Computed values

NiCu$_6$ intermetallic (space group No. 12); EAM (force field) (remark: without LO-TO splitting); highest zone-center phonon frequency: 281 cm⁻¹